the reaction Mo(cyclo[CCHCHCHCHCH])* → Mo* + cyclo[CCHCHCHCHCH]* on Mo(110) by RPBE//rev-vdW-DF2 (remark: this method puts whole depositions too far uphill) → reaction energy (each species adsorbed separately) 0.48 eV
splitting of surface-bound CH2NH2 into surface-bound CH2 and NH2 on the Si-terminated (210) face of HfSi (b shortest, a longest) by RPBE//rev-vdW-DF2 (remark: not checked against measurements) → reaction energy (each species adsorbed separately) -0.61 eV
reaction Ru(cymene)(chd)* + O* → Ru(cyclo[CH2CHCHCHCHCH])(cymene)* + OH* on Ru(10-15), chd: 1,3-cyclohexadiene, cymene: p-cymene by rev-vdW-DF2 (remark: this method puts whole depositions too far uphill) → reaction energy (each species adsorbed separately) -0.18 eV
dissociation of adsorbed CH3CH2CH2C into adsorbed CH3CH2CHC and H on the Ni/Si-terminated NiSi(111) surface by RPBE//rev-vdW-DF2 (remark: not checked against measurements) → reaction energy (each species adsorbed separately) -0.19 eV
Mo(NH2)(CO)* decomposition to Mo(NH)(CO)* + H* over Mo/N-terminated β-Mo2N(001) by r2SCAN+rVV10//rev-vdW-DF2 (remark: this method puts whole depositions too far uphill) → reaction energy (each species adsorbed separately) 0.01 eV
the reaction BH* → B* + H* on Co(0001) by rev-vdW-DF2 (remark: not checked against measurements) → reaction energy (each species adsorbed separately) 0.25 eV
cleavage of chlorine from surface-bound SiCl3OH, with SiCl2OH and Cl both staying adsorbed, on tetragonal MoSi2(112) terminated by silicon by r2SCAN+rVV10//rev-vdW-DF2 (remark: not checked against measurements) → reaction energy (each species adsorbed separately) -1.28 eV
the reaction CH3C(CH3)NH2* → CH3C(CH2)NH2* + H* on Rh(111) by optB88-vdW//rev-vdW-DF2 (remark: not checked against measurements) → reaction energy (each species adsorbed separately) -0.12 eV
reaction Ir(C2H4)2(acac)* + O* → Ir(C2H4)2* + CH3C(O)2CHC(CH3)O* on Ir(211), acac: acetylacetonate by optB88-vdW//rev-vdW-DF2 (remark: this method puts whole depositions too far uphill) → reaction energy (each species adsorbed separately) -0.92 eV
hydroxylated (101) surface of α-cristobalite SiO2, 4.9 OH nm⁻², all single silanols, reaction O-SiMe3* + OH → O-SiMe2(CH2)* + H2O (hydrogen abstraction by a radical; following O-H* + SiMe3(NMe2) → O-SiMe3* + HNMe2; the grafted Si is bonded to one O of the surface), 1.63 nm² slab cell by HSE06-D3(BJ)//r2SCAN+rVV10 (remark: not checked against measurements) → reaction energy (from the separated reactants to the separated products) -0.75 eV, reaction energy (from the separated reactants to the adsorbed products, before desorption) -0.86 eV, desorption energy of the gaseous product 0.11 eV
clean (001) surface of C54-TiSi2, reaction Hf(OtBu)4 → Hf(OtBu)3* + OtBu* (Hf(OtBu)4 = tetrakis(tert-butoxo)hafnium), lateral cell area: 1.57 nm² by RPBE//r2SCAN+rVV10 (remark: not checked against measurements; the slab has a lower form) → reaction energy (from the separated reactants to the adsorbed products, with the surface annealed) 0.08 eV
dissociation of adsorbed CH3C(O)NCH into adsorbed CH3C(O)NC and H on Cu(111) by r2SCAN+rVV10//rev-vdW-DF2 (remark: not checked against measurements) → reaction energy (each species adsorbed separately) 0.04 eV